SiH2(NHtBu)2 adsorbed on α-cristobalite SiO2(101) with 4.9 single silanols per nm², undissociated, 0.61 molecules/nm²; HSE06-D3//r²SCAN+rVV10 (remark: the same calculation in r2SCAN+rVV10 missed its lab check); ΔE_ads (negative means binding): -1.20 eV
RuCp2 adsorbed on Si(100)-(2×1), with one Cl on each dimer atom, coverage 0.85 per nm², intact; r²SCAN+rVV10 (remark: not checked against measurements); ΔE_ads (negative means binding): -0.55 eV